| Compound | Space group | System | Method | Remark | Result |
|---|---|---|---|---|---|
| orthorhombic BiSc₄Se₃ | Pmmm | neutral selenium interstitial (Seᵢ), 32 atoms per supercell | r2SCAN | - | maximum host-atom displacement 0.926 Å |
| trigonal Al₆NiCuTi₄ | P-3m1 | - | MS1 | - | magnetic moment 0.33 Bohr magnetons per atom |
| rhombohedral In₄ZnMgO₈ | R3m | - | B3LYP | - | computed width of the largest electronic gap close to E_F 3.019 eV; computed energy gap between occupied and unoccupied states 3.019 eV |
| trigonal Zr₄S₂Se₅Te | P3m1 | tellurium-site bromine (Br(Te)), 1 out of 4 | HSE06+D3(BJ) | - | D(E) averaged from about 0.4 eV below to about 0.4 eV above E_F 0.196 states/eV per atom |
| monoclinic ordered Zr₀.₅Ti₀.₅Se₂ | P2/m | selenium-site bismuth (Bi(Se)) (next to 2 Ti and 1 Zr), 1 out of 16 | LDA | - | D(E) averaged from about 0.4 eV below to about 0.4 eV above E_F 0.397 states/eV per atom |
| Ti3Ru2Fe | P4/mmm | Mn substituting for Ru, 25% Mn | r2SCAN | - | lattice parameter a 3.015 Å; length of lattice vector c 9.037 Å; mean distance between the dopant and its 8 nearest neighbours 2.604 Å; change in cell volume per atom -1.721 % |
| rhombohedral Bi₄Pd₄Te₃Se | R3 | - | PET-MAD-S 1.6 (machine-learned potential) | - | polycrystalline transverse sound velocity 1.703 km s⁻¹; Debye temperature from elastic wave velocities 194.9 K |
| orthorhombic Pb₇S₅SeTe | Imm2 | neutral missing sulfur atom (v(S)) (site 2 of 5), 28-atom cell, μ_i = μ_i(pure element) | SOGGA | doubtful: it includes the strain energy of another functional's geometry | E_f 2.23 eV |
| tetragonal GaKPo₂ | I4/mcm | - | HSE06 | - | lattice parameter a 8.855 Å; length of lattice vector c 7.188 Å; density ρ 6.208 g/cm³; average nearest-neighbor distance ⟨d_NN⟩ 2.965 Å; smallest interatomic separation 2.755 Å |
| monoclinic AlPS₄ | C2/m | 2D form, 1 ML | PET-OMat-S+D3(BJ) (machine-learned potential) | - | cleaving energy 0.31 J/m^2 |
| RuPtNiAl3 | P4mm | - | HSE06 | - | D(E) averaged from about 0.4 eV below to about 0.4 eV above E_F 0.210 states/eV per atom |
| orthorhombic Tl₂ZnMgCs₂F₈ | Amm2 | - | PBEsol | - | hole effective mass m_h* harmonically averaged over directions 1.373 m0; formation energy referenced to the I4mm phases of CsMgTlF₄ and CsZnTlF₄ 1.257 meV atom⁻¹ |
| orthorhombic ZrTiPb₂O₆ | Pmm2 | - | HSE06 | - | lattice parameter a 4.005 Å; cell length b 7.924 Å; length of lattice vector c 4.365 Å; density ρ 7.784 g/cm³; average nearest-neighbor distance ⟨d_NN⟩ 2.020 Å; Zr–neighbour distance averaged over the 6 closest atoms 2.114 Å |
| (100) tetragonal ordered Mg₀.₅Cd₀.₅S surface | P-4m2 | film thickness 18.3 Å | HSE06 | - | average nearest-neighbor distance ⟨d_NN⟩ 2.461 Å; film thickness measured between the outermost atomic centers 16.66 Å; smallest interatomic separation 2.371 Å |
| orthorhombic K₂RbI₃ | Immm | potassium-site strontium (Sr(K)), 1 out of 10 | r2SCAN | - | energy of substitution 1.41 eV |
| orthorhombic SnAl₃Nb₁₂ | Pmmm | - | LDA | - | D(E) averaged from about 0.4 eV below to about 0.4 eV above E_F 1.205 states/eV per atom |